At the PBE level, TiSnBa$_2$O$_6$ in #166 (on the lattice of Pb2SnTiO6) shows a lowest optical phonon frequency at Γ (imaginary shown as negative) of 114.5 cm-1, an ε$_∞$ (isotropic average) of 5.289, a directionally averaged long-wavelength refractive index of 2.300 and an optical birefringence (extraordinary minus ordinary) of 0.006.

According to MACE-MPA-0 (machine-learned potential), a freestanding sheet of cobalt chloride (+0.5% uniaxial strain in its plane, at right angles to a shortest lattice vector) has a lowest optical phonon frequency at Γ (imaginary shown as negative) of 143.9 cm-1.